Calculated properties

optB88-vdW//rev-vdW-DF2 predicts that the reaction CH3OH* → CH3O* + H* on Si-terminated TaSi2(10-12) (remark: the same calculation in rev-vdW-DF2 missed its lab check; the surface itself rearranges) has an activation barrier relative to the adsorbed reactant of 0.45 eV and a TS energy vs. gas-phase reactant of -0.16 eV. r2SCAN gives a vacant Ti site on the Si/Ti-terminated (010) facet of TiSi (structure type FeB) (unreconstructed) (remark: not checked against measurements; may include the magnetism of the slab's underside; uses lower magnetic states in which it wasn't relaxed; this ideal face wouldn't be stable in equilibrium) a hTST prefactor for jumps across [001] of 88 THz and a ν_imag at the saddle point (magnitude), across [001] of 2.0 THz. HSE06 on r2SCAN geometries gives an H atom (neighbours In at 1.81 Å (which has 4 O), In at 2.02 Å (5 O), In at 2.40 Å (5 O); nearest O at 2.42 and 2.56 Å) at interstitial H (charge -1; as H on metal; nearest metals In at 1.8 Å, In at 2.0 Å, In at 2.4 Å, In at 3.2 Å and In at 3.6 Å) in amorphous multicomponent oxide with In, Ga and Zn cations in a mole ratio of 4:1:1 (remark: such values missed their lab check, which had only other elements; a learned potential made the glass; the structure isn't a minimum in HSE06; usually not the lowest form at this charge; includes a lasting rearrangement of the glass) a ²H C_Q of 0.066 MHz and an EFG asymmetry parameter η of 0.33. RPBE ΔSCF on r2SCAN+rVV10 geometries predicts that a Si atom (in H4NSi2; bonded to H and N, and to 2 N of the surface) of reacted trisilylamine (split into SiH2 (on N and Ta), 3 × H (on Ta) and H4NSi2 (on N and Ta)) on adsorbate-free cubic-phase TaN(100) with structural distortion (surface coverage 0.65 nm⁻²) (remark: not checked against measurements; the thin slab distorts; the surface is metastable, as it has a lower form; the slab is probably too thin, so it may be 0.4 eV off; other products may be lower) has a ΔBE(Si 2p3/2) vs. Si bonded to 3 H and N in SiH3(NSi2H6)(g) (adsorbate-free surface work function added) of -2.63 eV. rev-vdW-DF2 gives cyclo[C(CH3)CH2CH2CH2CH] adsorbed on Si-terminated ZrSi2(021) (axes c < a < b) a vibrational zero-point energy change accompanying adsorption of 0 eV, a Bader net charge Q_ads of -1.18 e, a work function change upon adsorption at one adsorbate per 0.92 nm² of -0.87 eV and a highest unscaled harmonic adsorbate frequency ω_max of 2997 cm-1. transition-state theory on r2SCAN on r2SCAN+rVV10 geometries gives one CO2 molecule in amorphous SiBCN with 8% H (modelled as Si28B24N54C8H10) (remark: not checked against measurements; the glass is a bond-switching model; for the intact gas, which may also react with the glass; may be too low, as a cell with no path isn't counted; uncertain by an order of magnitude or more; a real film may be far more permeable; in some cells the gas reacts beyond the saddle) a decadic logarithm of the gas permeability coefficient in mol/(m s Pa), low-concentration limit, 200 °C, median of 3 model cells of -27.9 and a decadic logarithm of the gas permeability coefficient in mol/(m s Pa), low-concentration limit, 400 °C, median of 3 model cells of -24.2. r2SCAN+rVV10 on r2SCAN geometries predicts that interstitially incorporated Ir in amorphous HfO2 (charge 0 e, most stable site in each amorphous cell, cell-averaged) (remark: not checked against measurements; a learned potential made the glass; the glass settled further in some cells) has an insertion energy relative to bulk Ir of 3.44 eV and a formation energy with μ_Ir set to the energy of an isolated Ir atom of -4.14 eV. r2SCAN molecular dynamics predicts that a recoil event initiated on the carbon sublattice of carbon (Fd-3m) (184-atom simulation box at 0 K, one trajectory at recoil energy 39.1 eV, 4 bonded C neighbours, knock-on along [-1 -0.52 -0.09] at 43° to the direction towards one of them, C atom 2.4 Å forward along the recoil axis and 0.8 Å off it) has a ΔE_pot at 2.25 fs (relative to the pristine crystal) of 6.28 eV, a ΔE_pot at 3.17 fs (relative to the pristine crystal) of 10.37 eV, a ΔE_pot at 5.17 fs (relative to the pristine crystal) of 14.73 eV, a ΔE_pot at 7.45 fs (relative to the pristine crystal) of 19.25 eV, a ΔE_pot at 10.75 fs (relative to the pristine crystal) of 26.04 eV and a ΔE_pot at 15.98 fs (relative to the pristine crystal) of 25.27 eV. a mean-field microkinetic model on rev-vdW-DF2 (worse than guessing on published processes) gives thermal ALD of NiSi2 on Si-terminated NiSi2(111) from Ni(tmeda)Cl2, then Si2Cl6, then H2 (doses: 10 Pa for 2 s then 100 Pa for 10 s then 100 Pa for 10 s, with 5 s purges, tmeda: tetramethylethylenediamine) (remark: this model missed its lab check; growth from the precursor alone may be false; the model has no sink for the precursor's carbon, so any that stays limits growth; some by-products' volatility is assumed; saturation is unsure, as dense layers rebuild the surface; self-limited growth, off the film's composition) a net growth per cycle (GPC) of Ni at 400 °C of 3.9 atoms/nm² and a net growth per cycle (GPC) of Si at 400 °C of 0.012 atoms/nm². PBEsol on HSE06 geometries predicts that Pt_Ga in indium gallium zinc oxide (P2/m) (Ga and Zn ordered in rows, charge 0, spin 1/2, about Cs symmetry, nucleus: Pt with 5 O at 2.02 to 2.18 Å, part of the defect and with the most spin) (remark: transition-metal guests' couplings missed their lab check; the orbital term is left out, and may be large) has an axial hyperfine parameter b for platinum-195 (defined by A∥ = a + 2b) of 225 MHz. PBEsol on r2SCAN+rVV10 geometries predicts that Ta in place of Hf paired with N in place of O at the 180° domain wall on (010) in polar orthorhombic (Pca21) Hf0.5Zr0.5O2 (with the tetragonal pattern reversed and the polar layers in register, which is locally Pbca, cations ordered in planes that alternate along c, charge 0, defect at (0, 0, 0) and (0.25, -0.25, -0.25) of the non-polar parent's cell, 3-fold O site, one defect per 53 Å² of wall) (remark: not checked against measurements) has an Eb to the domain wall (positive if attractive) of -0.004 eV and an absolute energy difference between the two domains of 0.333 eV. PBEsol ΔSCF on r2SCAN geometries predicts that Al on Zr's site next to a vacancy of O in HfZrO4 (Pc) (polar orthorhombic phase, Hf and Zr in alternate (001) planes, charge +1, on the O site with 2 Zr at 2.04 to 2.16 Å and 1 Hf at 2.13 Å, atom: Al with 5 O at 1.82 to 1.95 Å, part of the defect) (remark: such values missed their lab check, which had only other elements) has an Al 2p XPS chemical shift vs. Al on the Hf site (q = -1) of 0.21 eV. ωB97M-V/SMD//B3LYP-D4 predicts that the second transition state in the aqueous cleavage of the Si-N bond of Si(OH)2-NH in the ring Si(OH)2NH(SiH2NH)3 (a cluster model of silicon nitride) by F⁻ (3 further explicit waters, etchant at 1 mol/L, associative path; at this point: H transfer) has a Wiberg bond order between the central Si and the leaving N of 0.77, an IAO charge on the central Si atom of 1.83 e and a leaving N atom charge (IAO) of -1.19 e. r2SCAN ΔSCF on HSE06+D3(BJ) geometries predicts that a Hf atom (bonded to 5 O at 1.99 to 2.13 Å; 2.1 Å into the amorphous HfO2 from the interface) in a stack of amorphous HfO2 on monolayer WS2 (remark: atoms' shifts narrowly missed their lab check; one small model of the interface; the frozen core made Hf's shifts 21% too large in test molecules) has a ΔEB(Hf 4f) referenced to the average line position inside the a-HfO2 layer of -0.38 eV. transition-state theory on r2SCAN+rVV10 gives the etch step CH3Cl(g) → CH3 (on 1 O) + Cl (on 1 Al) (CH3Cl breaking its C-Cl bond) on clean α-Al2O3(0001) surface (surface unit cell of 1.37 nm²) (remark: not checked against measurements) a log10 of the pseudo-first-order rate constant in s⁻¹ per free site, from the gas at 1 Torr and 250 °C of -0.9, a log10 of the pseudo-first-order rate constant in s⁻¹ per free site, from the gas at 1 Torr and 600 °C of 0.1, a log10 of the rate constant (s⁻¹) from the adsorbed state at 25 °C of -6.8, a log10 of the rate constant (s⁻¹) from the adsorbed state at 250 °C of 1.2 and a log10 of the rate constant (s⁻¹) from the adsorbed state at 600 °C of 5.5. HSE06 predicts that HfO2 in the monoclinic P21/c phase with cation-site fractions of 6.25% La and 6.25% Sc and a compensating O-site vacancy fraction of 3.12% (σ = 0, single SQS configuration, Hf28La2Sc2O62) (remark: not checked against measurements) has a calculated band gap (counting any defect levels) of 5.58 eV. r2SCAN predicts that Y on Hf's site in a stack of orthorhombic Hf0.5Zr0.5O2 between TiN(111) electrodes with 5.6 more O per nm² (2.9 Å from the electrode's outer plane at interface 1, at a site bonded to 7 O, 6.3×10¹³ per cm²) (remark: one site in one model; not checked against measurements) has a formation energy at the electrode's Fermi level (against hcp Y and hcp Hf) of -1.68 eV. DD-RSH-CAM predicts that Nb_Ta in B-tantalum(V) oxide (remark: less sure for a partly filled d or f shell) has a (0/1−) defect level above the top of the valence band of 4.86 eV, a (0/1−) defect level below the bottom of the conduction band of 0.80 eV, a (1−/2−) defect level above the top of the valence band of 5.30 eV and a (1−/2−) defect level below the bottom of the conduction band of 0.35 eV. rev-vdW-DF2//r2SCAN+rVV10 predicts that diethylzinc adsorbed on a full inhibitor layer of aniline (bound by aniline → C6H6N* + ½ H2; 2.6 per nm²), less one molecule per cell, on bare Mo(110) (1.54 nm² cell) (remark: not checked against measurements) has an energy change on adsorption of the intact molecule (negative if bound) of -1.55 eV. r2SCAN predicts that hafnium dioxide (P21/c) (baddeleyite form with β = 100° and a < b < c, compressive strain applied along [100], remaining strain components free to relax) has an elastic strain energy per atom under a compressive strain of 0.8% of 0.6 meV/atom, an elastic strain energy per atom under a compressive strain of 2% of 3.5 meV/atom, an elastic strain energy per atom under a compressive strain of 4% of 13.4 meV/atom, an elastic strain energy per atom under a compressive strain of 6% of 29.1 meV/atom, an elastic strain energy per atom under a compressive strain of 8% of 49.8 meV/atom and an elastic strain energy per atom under a compressive strain of 10% of 74.1 meV/atom. ωB97X-D3(BJ) gives the gas-phase silylation reaction MoO2F2 + Si2H6 → MoO2(SiH3)F + SiH3F an interatomic distance R(Si-F) of the newly created bond in the second product of 1.61 Å, a Mayer bond order of the second product's new silicon–fluorine bond of 1.06 and a Si Hirshfeld charge (product 2) of 0.43 e. HSE06 predicts that Mg_Zr in baddeleyite (zirconium oxide) (charge -1, spin 1/2, about C1 symmetry, nucleus: O with 1 Mg at 2.18 Å and 2 Zr at 2.20 to 2.25 Å, with the most spin) (remark: this charge is never the stable one) has an oxygen-17 hyperfine interaction tensor eigenvalue closest to zero of 84.1 MHz, an oxygen-17 hyperfine interaction tensor eigenvalue with the middle absolute value of 84.7 MHz, a largest-magnitude principal value of the ¹⁷O hyperfine tensor of -300 MHz and a core contribution to the ¹⁷O Fermi contact term of 109 MHz. RPBE//rev-vdW-DF2 predicts that CH3CH2OH(ad) → CH3CHOH(ad) + H(ad) on EtCp/Ru(0001) (EtCp precoverage 1.9 × 10¹⁴ cm⁻²) (1.59 nm² surface supercell) (remark: not checked against measurements) has a ΔE_rxn (species adsorbed separately) of -0.26 eV. r2SCAN-D4/SMD//B3LYP-D4 gives Ga–P bond scission in GaCl2(H2O)-PH2, a molecular model of GaP, via acidic hydrolysis with H3O⁺ in water (explicit solvation by 3 extra waters, 1 molar etchant, hydrolytic mechanism) (remark: this method missed its lab check; includes the metal's uptake of water; the metal may hold too few waters) a Gibbs free energy of association of the separated reactants into the reactant complex at 25 °C of 19.8 kJ/mol, a G_rel of the first TS (H transfer) at 25 °C, referenced to the free reactants of 43.3 kJ/mol, a Gibbs energy of the reaction intermediate referenced to the infinitely separated reactants (bond still intact, nothing newly coordinated to the metal except water, 25 °C) of 9.6 kJ/mol, a free energy of the second transition state (Ga–P bond breaking) relative to the isolated reactants at 25 °C of 15.6 kJ/mol and a Gibbs energy ΔG of the post-reactive complex relative to the reactants at infinite separation (25 °C) of 4.2 kJ/mol. r2SCAN gives Ge on Rh's site at the antiphase boundary on (110) in RhAl (Pm-3m) (with a shift of 1/2[1-11], after sliding sideways from the ideal structure) a Q_Bader(Ge), site nearest the fault plane of -0.91 e, a dNN(Ge), site closest to fault plane of 2.58 Å, a Bader charge on Ge in the bulk-like region far from the fault of -1.09 e, a dNN(Ge) far from the fault of 2.638 Å and a ΔV_rel at a site remote from the fault plane of 5.6 Å³. ωB97M-V//ωB97X-D3(BJ) gives gaseous AlCl2(NH2) (name: amidodichloroaluminium) a ΔE_relax (cation, neutral geometry → cation geometry) of -0.56 eV. r2SCAN gives a Zn atom (bonded to 5 O; 2.60 Å from the defect) at interstitial H (charge +1; as a hydroxyl; nearest metals Zn at 2.4 Å, Ga at 2.4 Å, Ga at 2.5 Å, Ga at 2.5 Å and Zn at 2.6 Å) in amorphous multicomponent oxide with In, Ga and Zn cations in a mole ratio of 1:3:6 (remark: not checked against measurements; a learned potential made the glass; includes a lasting rearrangement of the glass; without the cell's charged background, about 0.2 eV higher per unit of positive charge; with the core hole its sign may differ) an initial-state ΔBE(Zn 1s) vs. the Zn mean in the defect-free film of 0.31 eV and a Zn 1s binding energy shift in the initial-state approximation, relative to the same atom without the defect of 0.02 eV. r2SCAN+rVV10//rev-vdW-DF2 gives the reaction CH2NCH* → CH2NC* + H* on Ni-terminated δ-Ni2Si(100) (axes b < a < c) (remark: not checked against measurements) a ΔE_rxn (species adsorbed separately) of 0.02 eV. optB88-vdW//rev-vdW-DF2 gives SiClI2 adsorbed on Si-terminated IrSi(011) (axes b < a < c) (remark: the same calculation in rev-vdW-DF2 missed its lab check; some starts fell apart, so it may be short-lived) a formation energy relative to HCl(g), SiH4(g), HI(g) and H2(g) of -4.14 eV. PBEsol + Boltzmann transport with a constant mean free path predicts that Ca3Al2Si2 (Immm) (r2SCAN structure, axes a < b < c) (remark: the same calculation in r2SCAN missed its lab check; a component's sign depends on the scattering that is assumed; so anisotropic that a polycrystal's value can lie far from the mean) has a low-field Hall coefficient R0 for H ∥ a at T = 295 K of 2.32 ×10⁻¹⁰ m³/C, an ordinary Hall coefficient for B ∥ b and ωcτ ≪ 1 at 295 K (RH < 0 for electrons) of -2.34 ×10⁻¹⁰ m³/C, a low-field ordinary Hall coefficient RH at 295 K for B ∥ c of 4.34 ×10⁻¹⁰ m³/C and an orientationally averaged weak-field ordinary Hall coefficient at 295 K of 1.44 ×10⁻¹⁰ m³/C. r2SCAN+rVV10 predicts that the reaction Si(nBu)(OH)3 → Si(nBu)(OH)2* + OH* (Si(nBu)(OH)3 = butyltrihydroxysilane) on clean (110) surface of tungsten (1.13 nm² surface unit cell) has a transition-state Bader charge of the reacting W atom of 0.21 e, a transition-state Bader charge of the reacting Si atom of 2.07 e and a transition-state Bader charge of the reacting O atom of -1.28 e. transition-state theory on rev-vdW-DF2//r2SCAN+rVV10 gives the reaction [C5H7O2]* + Hf(NMe2)4 → NMe2* + [C5H7O2]Hf(NMe2)3* (Hf(NMe2)4 = tetrakis(dimethylamido)hafnium) at a full inhibitor layer of acetylacetone (enol) (bound by Hacac → C5H7O2* + ½ H2; 2.7 per nm²), less one molecule per cell, on clean (111) surface of copper (10 Pa gas pressure, 1.48 nm² cell) (remark: not checked against measurements; a product has no bond to the surface, and might desorb; from a constrained structure, not a true saddle; the product can fall back, so it assumes a further step that takes 1 s; with estimated vibrations) a log10 of net reaction events per site per second at 150 °C, disregarding competing reactions of 0.4, a log10 of net reaction events per site per second at 250 °C, disregarding competing reactions of -3.2 and a log10 of net reaction events per site per second at 350 °C, disregarding competing reactions of -5.7.